Calculated properties

Within r2SCAN+rVV10, a single Ti adatom at a B step (with a triangular microfacet) of Ru(0001) (remark: this method missed its lab check on barriers; the slab's magnetism may be an artefact) is found to have an activation energy for adatom hopping along the foot of the step of 0.223 eV.